{"formula": "Co3Hf2F15", "sg": "P2/m", "xc": "r2SCAN+U", "formation energy per atom [eV atom⁻¹]": -3.10}
{"formula": "orthorhombic Ta₈V₂W₂O₇", "sg": "#65", "xc": "PBE", "formation energy per atom [eV atom⁻¹]": -1.46}
{"formula": "tetragonal KNaSO₄", "sg": "#82", "xc": "r2SCAN", "formation energy per atom [eV atom⁻¹]": -1.94}
{"formula": "monoclinic ordered Sr₀.₆Ca₀.₄N₂", "sg": "#12", "xc": "PBE", "formation energy per atom [eV atom⁻¹]": -0.47}
{"formula": "orthorhombic K₂Na(OH)₃·6H₂O", "sg": "#35", "xc": "r2SCAN+rVV10", "formation energy per atom [eV atom⁻¹]": -1.24}
{"formula": "TlBSe2S", "sg": "Cc", "xc": "vdW-DF-cx", "formation energy per atom [eV atom⁻¹]": -0.32}
{"formula": "monoclinic NaOs₂O₆", "sg": "#11", "xc": "r2SCAN", "formation energy per atom [eV atom⁻¹]": -1.26}
{"formula": "tetragonal RhPd₂H₅", "sg": "#119", "xc": "PBEsol", "formation energy per atom [eV atom⁻¹]": -0.12}